{"formula": "CaBe2O3", "sg": "Aea2", "xc": "DFT (r2SCAN)", "magnetic moment per atom [μB/atom]": 0.00}
{"formula": "trigonal Th3RhIr2P3", "sg": "P-3m1, trigonal", "xc": "DFT (r2SCAN)", "cell volume per atom [Å3/atom]": 19.9}
{"formula": "orthorhombic Cs2CoO3", "sg": "I212121, orthorhombic", "xc": "r²SCAN+U", "ΔHf [eV/atom]": -1.23}
{"formula": "rhombohedral LiSmS2", "sg": "R-3m, rhombohedral", "xc": "hybrid DFT (HSE06)", "remark": "4f levels left out", "calculated Eg [eV]": 2.62}